DFT results

PdPt2Au (space group P4/nmm) | r²SCAN | volume: 15.7 Å³/atom
Li6BeI8 (space group Fm-3m, No. 225) | r²SCAN | volume: 28.1 Å³/atom
Ag2ScRuO5 (space group P1, No. 1) | r²SCAN | volume: 13.7 Å³/atom
YGaO2 (space group P3m1, No. 156) | r²SCAN | volume: 14.3 Å³/atom
CuGa2VN4 (space group Pc, No. 7) | r²SCAN | volume: 11.1 Å³/atom
Ti9Rh7Bi8 (space group F-43m, No. 216) | r2SCAN+rVV10 | volume: 20.4 Å³/atom
La3CuO5 (space group Pnma, No. 62) | r²SCAN | volume: 17.5 Å³/atom
Fr5BiH2 (space group Ibam, No. 72) | r2SCAN+rVV10 | volume: 44.0 Å³/atom
Zr3Mo3B2CN3 (space group Amm2) | r²SCAN | volume: 11.2 Å³/atom
Hf6CrMn3Ga2N2 (space group Ima2, No. 46) | r²SCAN | volume: 15.6 Å³/atom
Hf5MnSb2 (space group I4/mcm, No. 140) | r²SCAN | volume: 20.7 Å³/atom
Na2ZnSn (space group Cmcm) | r²SCAN | volume: 26.4 Å³/atom
NiAl2GeO6 (space group R3, No. 146) | r²SCAN | volume: 9.0 Å³/atom
Ti5Ge (space group Cmmm) | r²SCAN | volume: 16.9 Å³/atom
RaBaGe (space group F-43m) | r²SCAN | volume: 44.9 Å³/atom
Cr2Cu5Ga3 (space group P4/nmm, No. 129) | r²SCAN | volume: 13.0 Å³/atom
NbCoB (space group Pmmn, No. 59) | r²SCAN | volume: 11.0 Å³/atom
La2Ru2RhGe (space group C2/m, No. 12) | r²SCAN | volume: 18.9 Å³/atom
CoGaSe3 (space group Pmn21, No. 31), nonmagnetic calculation | r2SCAN+rVV10 | volume: 21.3 Å³/atom
K5SiN3 (space group P-1, No. 2) | r²SCAN | volume: 37.4 Å³/atom
Au2WSiTe5 (space group P-1) | r2SCAN+rVV10 | volume: 27.4 Å³/atom
In2SiTe5 (space group P21/c) | r2SCAN+rVV10 | volume: 35.0 Å³/atom
MoRuAs2 (space group P21) | r2SCAN+rVV10 | volume: 15.5 Å³/atom
OsSbO5 (space group P21/c, No. 14) | r2SCAN+rVV10 | volume: 11.1 Å³/atom